Calculated properties

Compound & Space group & Method & Average volume per atom [Å³/atom] \\
\hline
CdO4Zn3 & #156 & PET-OMAD-S (machine-learned potential) & 12.8 \\